r2SCAN gives an O atom (bonded to 2 In and 2 Ga; 3.96 Å from the defect) at interstitial H (charge -1; as a hydroxyl; nearest metals Ga at 2.5 Å, Ga at 2.6 Å, Zn at 2.6 Å, In at 2.7 Å and Ga at 2.8 Å) in a-InGaZnO4 (cooling rate 270 K/ps) (remark: such values missed their lab check; a learned potential made the glass; it may ionize in a larger cell; metals trap two of the electrons, and in HSE06 such forms are almost never as stable as charge +1; includes a lasting rearrangement of the glass) a quadrupole coupling C_Q of ¹⁷O of 5.38 MHz and a field-gradient asymmetry η of 0.66.
r²SCAN+rVV10 gives an Y_Zr–V_O pair at the 180° domain wall lying in the (100) plane of the polar o-phase (Pca2₁) of ZrO2 (with the tetragonal pattern kept and the polar layers in register, charge +1, defect at (0, 0, 0) and (0.25, -0.25, 0.25) of the non-polar parent's cell, 3-fold O site, one defect per 51 Å² of wall) (remark: not checked against measurements; the defect changes its form as the wall passes; a layer can be half reversed, so the wall's places are only nominal; the wall slides freely from some places; the fixed cell favours places midway through a step; the wall is held partway through a step, so it depends on the defects' spacing; uncorrected for its images' field, which can attract the wall) a binding energy to the wall (positive if they attract) of 0.547 eV.
HSE06-D3(BJ)//r²SCAN+rVV10 predicts that the reaction SiH2Cl2(g) → SiHCl2* + H* (dissociative adsorption; SiHCl2 goes to the As atom and H to the Si atom) at the two atoms of one dimer (bare Si and bare As) on 2×1 reconstruction of the clean Si(001) surface (2.36 nm² cell) (remark: r2SCAN+rVV10 missed its lab check on barriers; its electronic state is in doubt) has an activation barrier (from the adsorbed state) of 0.81 eV, a transition-state energy (relative to the separated reactants) of 0.17 eV, a reverse barrier of 1.59 eV and an overall barrier (largest rise from any state to a later one) of 0.81 eV.
B2GP-PLYP-D3(BJ)//ωB97X-D3(BJ) gives F atom loss from gaseous GeF4(OH2) to form GeF3(OH2) (remark: not checked against measurements) a bond dissociation energy at 0 K of 5.21 eV.
RPBE//rev-vdW-DF2 predicts that HCHO adsorbed on Ni/Si-terminated NiSi(111) (remark: the same calculation in rev-vdW-DF2 missed its lab check on binding energies) has a harmonic free energy of adsorption at 10 Pa (200 °C) of -0.28 eV, a harmonic free energy of adsorption at 10 Pa (300 °C) of -0.02 eV and a harmonic free energy of adsorption at 10 Pa (400 °C) of 0.24 eV.
r²SCAN+rVV10 gives the ligand transfer F* + GeCl4 → Cl* + GeFCl3, which hands Cl to a top Si atom (originally bonded to 3 O and 1 F) on (101) surface of α-cristobalite SiO2 with 4.9 F/nm² (1.63 nm² cell) a length of the new Cl-Si bond in the product of 2.01 Å.
B2GP-PLYP-D3(BJ)//ωB97X-D3(BJ) gives the gas-phase DEA reaction TeO2F + e⁻ → TeO2⁻ + F (remark: not checked against measurements) a thermochemical threshold energy at 0 K of 0.07 eV.
optB88-vdW//PBE0-D3(BJ) predicts that the gas-phase reaction CH3NCH2 → CH2N + CH3 has a reaction enthalpy at 298 K of 296.9 kJ/mol.
r2SCAN predicts that a free-standing 1.71 nm thick (0001) film of hexagonal ruthenium in P63/mmc (8 atomic layers, with 7.9 O atoms/nm² adsorbed in an ordered layer on the top face, 300 K, current along [11-20], by projection on atomic spheres) has a share of the ballistic conductance (layer 6 from the top) of 11.3 %, a share of the ballistic conductance (layer 7 from the top) of 11.7 % and a share of the ballistic conductance (layer 8 from the top) of 16.3 %.
rev-vdW-DF2//r²SCAN+rVV10 predicts that the reaction Ru(EtCp)2 → Ru(EtCp)* + EtCp* (Ru(EtCp)2 = bis(ethylcyclopentadienyl)ruthenium) at a full inhibitor layer of 3-hexyne (bound by hexyne → C6H9* + ½ H2; 3.3 per nm²), less one molecule per cell, on clean molybdenum (110) surface (1.54 nm² cell) (remark: not checked against measurements; a spectator ligand has slipped on or left its metal; the inhibitors move aside, over an unknown barrier) has a reaction energy (from the separated reactants to the adsorbed products) of 0.99 eV.
r2SCAN gives phosphorus substituting for silicon in zinc-blende GeSi (ordered model, charge +1) a distance from P to Ge (the 4 nearest Ge) of 2.42 Å and a stretching force constant between P and Ge (the 4 nearest Ge) of 5.3 eV/Å².
HSE06-D3//r²SCAN+rVV10 predicts that SiH2(NHtBu)2 adsorbed on bare monoclinic HfO2(-111) (coverage 0.76 per nm², intact) (remark: not checked against measurements; at best metastable, as a reacted form is lower in r2SCAN+rVV10) has an adsorption energy (negative if bound) of -2.80 eV.